Simulation summary

DFT-HSE06 predicts that C on Ge's site next to interstitial O in diamond-cubic Ge (space group Fd-3m) (at the measured lattice, charge 0, Cs symmetry) has a mean distance from O to 2 Ge neighbours (for the defect's O, 64-site cell, one k-point) of 1.757 Å and a mean distance from C to 4 Ge neighbours (for the defect's C, 64-site cell, one k-point) of 2.078 Å.